r2SCAN+rVV10 gives amorphous Si67H33 at 2.074 g/cm³ (remark: a learned potential made the glass) an elastic modulus of 76.6 GPa, a mean coordination number (MCN) of 4.01, an average bond length of 2.329 Å, a formation energy per atom of 0.207 eV atom⁻¹ and a p of 3.2 GPa.

r2SCAN+rVV10 predicts that a-Si:H (95 at.% Si and 5 at.% H, 2.427 g/cc) (remark: a learned potential made the glass) has an elastic modulus of 118 GPa, a mean coordination number (MCN) of 4.02, an average bond length of 2.334 Å, a formation energy per atom of 0.272 eV atom⁻¹ and a p of 3.8 GPa.

r2SCAN+rVV10 gives a-SiN0.163 (2.246 g/cc) (remark: a learned potential made the glass) an elastic modulus of 119 GPa, an average bond length of 2.253 Å, a formation energy per atom of 0.0279 eV atom⁻¹ and a p of -3.7 GPa.

r2SCAN+rVV10 gives a-SiC:H (58 at.% Si, 37 at.% C and 5 at.% H, 2.432 g/cc) (remark: a learned potential made the glass) an elastic modulus of 167 GPa, an average bond length of 2.020 Å, a formation energy per atom of 0.236 eV atom⁻¹ and a p of -5.4 GPa.

r2SCAN+rVV10 gives a-SiC1.273 (2.722 g/cc) (remark: a learned potential made the glass) an elastic modulus of 278 GPa, an average bond length of 1.885 Å, a formation energy per atom of 0.292 eV atom⁻¹ and a p of -9.0 GPa.

r2SCAN+rVV10 predicts that a-SiNO (atomic ratio Si:N:O = 61:31:8, 2.295 g/cc) (remark: a learned potential made the glass) has an elastic modulus of 128 GPa, a mean coordination number (MCN) of 3.46, an average bond length of 1.983 Å, a formation energy per atom of -0.734 eV atom⁻¹ and a p of -4.0 GPa.

r2SCAN+rVV10 gives a-Si:H (55 at.% Si and 45 at.% H, 1.650 g/cc) (remark: a learned potential made the glass) an elastic modulus of 37.4 GPa, a mean coordination number (MCN) of 3.98, an average bond length of 2.349 Å, a formation energy per atom of 0.157 eV atom⁻¹ and a p of -0.035 GPa.

r2SCAN+rVV10 gives a-SiC:H (46 at.% Si, 47 at.% C and 7 at.% H, 2.418 g/cc) (remark: a learned potential made the glass) an elastic modulus of 203 GPa, an average bond length of 1.930 Å, a formation energy per atom of 0.224 eV atom⁻¹ and a p of -11 GPa.

r2SCAN+rVV10 predicts that a-SiCN:H (38 at.% Si, 11 at.% C, 27 at.% N and 24 at.% H, 2.202 g/cc) (remark: a learned potential made the glass) has an elastic modulus of 123 GPa, an average bond length of 1.822 Å, a formation energy per atom of -0.469 eV atom⁻¹ and a p of -2.6 GPa.